DFT results

MnFePt2 (#123)
functional: r2SCAN+rVV10
highest magnetic moment on any atom: 3.90 Bohr magnetons
magnetization: 0.00 T
abs(P(EF)): 0.0 %
energy by which FM order is favored over the best competing order: -90 meV per magnetic atom

KLaCoO3 (#123)
functional: r2SCAN+U
highest magnetic moment on any atom: 1.74 Bohr magnetons
abs(P(EF)): 47 %